r²SCAN on r²SCAN+rVV10 geometries predicts that one CH4 molecule in porous carbon-doped oxide (SiCOH) with a methyl-to-silicon ratio of 2:3 (Si$_{27}$C$_{18}$O$_{45}$H$_{54}$ supercell) (at one cell's lowest site, centred 2.9 Å from the nearest atom of the undisturbed glass, closest contacts H to H 2.53 Å and H to H 2.56 Å) (remark: not checked against measurements; the glass is a bond-switching model) has a solution energy (relative to the free gas, negative if bound) of -0.09 eV.
PBEsol on rescaled r²SCAN geometries gives interstitial F in Cu (Fm-3m) (most stable site, F taken from HF with release of H2) (remark: not checked against measurements) an energy of solution ΔE$_{sol}$ (ZPE not included) of 3.44 eV and a ZPE-corrected solution energy (ZPE from r2SCAN) of 3.39 eV.
PBE0-D3(BJ) on r²SCAN+rVV10 geometries predicts that one He atom in amorphous SiO$_{2}$ (OH/Si = 1/6, modeled as Si$_{36}$O$_{75}$H$_{6}$) (at one cell's lowest site, centred 3.04 Å from the nearest atom of the undisturbed glass, closest contact He to O 3.05 Å) (remark: not checked against measurements; the glass is a bond-switching model) has a solution energy (relative to the free gas, negative if bound) of -0.05 eV.
r²SCAN+rVV10 on r²SCAN geometries predicts that amorphous MgSiO$_{3}$ with one added Al atom (charge +1, Fermi level at mid-gap, mean over cells' lowest sites) (remark: not checked against measurements; a learned potential made the glass) has a formation energy with μ_Al = E(bulk Al) of -1.12 eV and a solution energy relative to a free Al atom of -4.86 eV.
RPBE on rescaled r²SCAN geometries gives a $\mathrm{Cl_{i}}$ center in cubic titanium nitride (Fm$\bar{3}$m) (most stable site, Cl taken from HCl with release of H2) (remark: not checked against measurements; the small cell strains the interstitial, raising its energy) an energy of solution ΔE$_{sol}$ (ZPE not included) of 9.11 eV and a ZPE-corrected solution energy (ZPE from r2SCAN) of 9.13 eV.
r2SCAN predicts that interstitial Ru in OH-containing a-SiO$_{2}$ at one OH group per six Si (charge -1, Fermi level at mid-gap, mean over cells' lowest sites) (remark: not checked against measurements; the glass is a bond-switching model) has a formation energy with μ_Ru = E(bulk Ru) of 5.57 eV and a solution energy relative to a free Ru atom of -0.70 eV.
HSE06 on r²SCAN geometries predicts that an interstitial Zn solute atom in hydrogenated amorphous silicon carbonitride SiCN:H (21% H) (charge 0, mean over cells' lowest sites) (remark: not checked against measurements; the glass is a bond-switching model; the guest binds to a flaw of the glass in some cells) has a solution energy relative to a free Zn atom of -1.15 eV.
PBEsol on r²SCAN geometries predicts that amorphous CaMgSi$_{2}$O$_{6}$ with one added Co atom (charge +1, Fermi level at mid-gap, mean over cells' lowest sites) (remark: not checked against measurements; a learned potential made the glass; the glass settled further in some cells) has a formation energy with μ_Co = E(bulk Co) of 2.39 eV and a solution energy relative to a free Co atom of -3.43 eV.
RPBE on rescaled r²SCAN geometries gives one Br atom captured by the Ni monovacancy in cubic nickel monoaluminide (Pm$\bar{3}$m) (Br next to 8 Al and 6 Ni, including the vacancy's formation, Br taken from HBr with release of H2, removed Ni referred to the pure element) (remark: not checked against measurements) an energy of solution ΔE$_{sol}$ (ZPE not included) of 5.25 eV and a ZPE-corrected solution energy (ZPE from r2SCAN) of 5.25 eV.
HSE06 on r²SCAN geometries predicts that an extra Co atom in fluorosilicate glass (SiOF) with 7% F (charge -1, Fermi level at mid-gap, mean over cells' lowest sites) (remark: not checked against measurements; the glass is a bond-switching model) has a solution energy relative to a free Co atom of 1.59 eV.
r²SCAN+rVV10 on rescaled r²SCAN geometries predicts that one C atom captured by the Ti monovacancy in tetragonal titanium aluminide (P4/mmm) (C next to 2 Al and 3 Ti, including the vacancy's formation, C taken from diamond, removed Ti referred to the pure element) (remark: not checked against measurements; run without spin, though r2SCAN would give the crystal moments; a site further from the vacancy may bind it more) has an energy of solution ΔE$_{sol}$ (ZPE not included) of 1.76 eV.
r2SCAN predicts that one F atom captured by the N monovacancy in hexagonal tantalum nitride (P$\bar{6}$m2) (F next to 6 Ta and 8 N, including the vacancy's formation, F taken from HF with release of H2, removed N referred to the pure element) (remark: not checked against measurements) has an energy of solution ΔE$_{sol}$ (ZPE not included) of 5.53 eV and a dissolution energy including zero-point vibrational energy of 5.47 eV.
r2SCAN gives a $\mathrm{Ta_{Cu}}$ center in tetragonal copper dialuminide (I4/mcm) (rich limits set by the pure elements or spontaneous vacancies, ignoring other compounds) (remark: not checked against measurements) a solution energy of Ta under Cu-rich conditions, relative to bulk Ta of 2.17 eV and a solution energy of Ta under Al-rich conditions, relative to bulk Ta of 1.69 eV.
RPBE on rescaled r²SCAN geometries gives a $\mathrm{N_{i}}$ center in orthorhombic titanium disilicide (Fddd) (most stable site, N next to 2 Si and 1 Ti, N taken from NH3 with release of H2) (remark: not checked against measurements) an energy of solution ΔE$_{sol}$ (ZPE not included) of 1.86 eV and a ZPE-corrected solution energy (ZPE from r2SCAN) of 1.46 eV.
r²SCAN+rVV10 on r²SCAN geometries predicts that amorphous SiO$_{2}$ with one added Ca atom (charge +2, Fermi level at mid-gap, mean over cells' lowest sites) (remark: not checked against measurements; a learned potential made the glass) has a formation energy with μ_Ca = E(bulk Ca) of -2.20 eV and a solution energy relative to a free Ca atom of -4.43 eV.
optB86b-vdW on r²SCAN geometries gives a $\mathrm{Pt_{Ti}}$ center in tetragonal AlTiN$_{2}$ (I4$_{1}$/amd) (an ordered alloy) (remark: not checked against measurements) an E$_{sol}$(Pt), μ_Pt = E$_{bulk}$(Pt), μ_Ti = E$_{bulk}$(Ti) of 6.76 eV.
HSE06 on r²SCAN geometries gives an extra Al atom in amorphous MgAl2O4 (charge 0, mean over cells' lowest sites) (remark: not checked against measurements; a learned potential made the glass; an electronic state is unsure) a solution energy relative to a free Al atom of -0.57 eV.
PBEsol on r²SCAN geometries gives an extra Ni atom in amorphous Si3N4 (charge -1, Fermi level at mid-gap, mean over cells' lowest sites) (remark: not checked against measurements; a learned potential made the glass; the guest binds to a flaw of the glass in some cells; charge or spin leaves the guest in some cells) a formation energy with μ_Ni = E(bulk Ni) of 1.58 eV and a solution energy relative to a free Ni atom of -3.88 eV.
rev-vdW-DF2 on r²SCAN+rVV10 geometries gives one Xe atom in a-SiC:H with 42 at.% H (modeled as Si$_{40}$C$_{44}$H$_{60}$) (at one cell's lowest site, centred 1.5 Å from the nearest atom of the undisturbed glass, closest contact Xe to H 2.42 Å) (remark: not checked against measurements; the glass is a bond-switching model) a solution energy (relative to the free gas, negative if bound) of 1.24 eV.
r²SCAN+rVV10 gives one CO2 molecule in amorphous carbon-doped silicon oxide (SiCOH) with a methyl/Si molar ratio of unity (represented by Si$_{22}$C$_{22}$O$_{33}$H$_{66}$) (at one cell's lowest site, centred 2.42 Å from the nearest atom of the undisturbed glass, closest contact O to H 2.48 Å) (remark: not checked against measurements; the glass is a bond-switching model) a solution energy (relative to the free gas, negative if bound) of -0.42 eV and a zero-point correction to the dissolution energy of 0.02 eV.
PBEsol on r²SCAN geometries predicts that a $\mathrm{Al_{B}}$ center in hexagonal zirconium diboride (P6/mmm) (rich limits set by the pure elements or spontaneous vacancies, ignoring other compounds) (remark: not checked against measurements; may not be converged with the cell's size) has a solution energy of Al under Zr-rich conditions, relative to bulk Al of 1.86 eV and a solution energy of Al under B-rich conditions, relative to bulk Al of 3.48 eV.
rev-vdW-DF2 on r²SCAN+rVV10 geometries gives one Ne atom in fluorinated silica glass (SiOF) at 7 at.% F (simulated as Si$_{36}$F$_{8}$O$_{68}$) (at one cell's lowest site, centred 3.12 Å from the nearest atom of the undisturbed glass, closest contact Ne to F 3.14 Å) (remark: not checked against measurements; the glass is a bond-switching model) a solution energy (relative to the free gas, negative if bound) of -0.10 eV.
rev-vdW-DF2 on r²SCAN+rVV10 geometries gives one HF molecule in SiO$_{2}$ with an amorphous structure (at one cell's lowest site, centred 2.57 Å from the nearest atom of the undisturbed glass, closest contact H to O 1.66 Å) (remark: not checked against measurements; a learned potential made the glass) a solution energy (relative to the free gas, negative if bound) of -0.45 eV.
r²SCAN+rVV10 on rescaled r²SCAN geometries gives interstitial C in Ru (P63/mmc) (most stable site, C next to 6 Ru, C taken from diamond) (remark: the same calculation in r2SCAN missed its lab check on heats of solution) an energy of solution ΔE$_{sol}$ (ZPE not included) of 1.68 eV.
RPBE on r²SCAN geometries predicts that amorphous Ru$_{50}$Ta$_{50}$ with one added Pd atom (relaxed from the largest voids, mean over sites) (remark: not checked against measurements; a learned potential made the glass) has a formation energy with μ_Pd = E(bulk Pd) of 0.16 eV.
PBEsol on rescaled r²SCAN geometries predicts that one F atom captured by the Rh monovacancy in cubic rhodium aluminide (Pm$\bar{3}$m) (F next to 2 Al, including the vacancy's formation, F taken from HF with release of H2, removed Rh referred to the pure element) (remark: not checked against measurements) has an energy of solution ΔE$_{sol}$ (ZPE not included) of 2.82 eV and a ZPE-corrected solution energy (ZPE from r2SCAN) of 2.74 eV.
HSE06 on r²SCAN geometries predicts that amorphous Ta$_{2}$O$_{5}$ with one added Mo atom (charge 0, mean over cells' lowest sites) (remark: not checked against measurements; a learned potential made the glass) has a solution energy relative to a free Mo atom of -2.38 eV.
DD-PBE0 on r²SCAN geometries gives amorphous Al$_{2}$O$_{3}$ with one added Ge atom (charge 0, mean over cells' lowest sites) (remark: not checked against measurements; a learned potential made the glass) a solution energy relative to a free Ge atom of -0.75 eV.
r2SCAN predicts that a $\mathrm{Ag_{Nb}}$ center in trigonal diniobium nitride (P$\bar{3}$1m) (remark: not checked against measurements) has an E$_{sol}$(Ag), μ_Ag = E$_{bulk}$(Ag), μ_Nb = E$_{bulk}$(Nb) of 3.29 eV.
r2SCAN gives a $\mathrm{Al_{i}}$ center in hexagonal tantalum diboride (P6/mmm) (remark: not checked against measurements; the ideal crystal is unstable in this method; it pushes an atom of B off its site) a heat of solution of Al from bulk aluminum of 8.11 eV.
RPBE on r²SCAN geometries predicts that Fe on Al's site in TiAl3 (I4/mmm) (the lowest of the inequivalent sites, rich limits set by the pure elements or spontaneous vacancies, ignoring other compounds) (remark: not checked against measurements) has a solution energy of Fe under Ti-rich conditions, relative to bulk Fe of 0.53 eV and a solution energy of Fe under Al-rich conditions, relative to bulk Fe of 1.04 eV.
PBE0-D3(BJ) on r²SCAN+rVV10 geometries predicts that one Xe atom in hydrogenated amorphous silicon carbonitride (SiCN:H) with 21% H (modelled as Si46N32C26H28) (at one cell's lowest site, centred 2.22 Å from the nearest atom of the undisturbed glass, closest contact Xe to H 2.30 Å) (remark: not checked against measurements; the glass is a bond-switching model) has a solution energy (relative to the free gas, negative if bound) of 0.64 eV.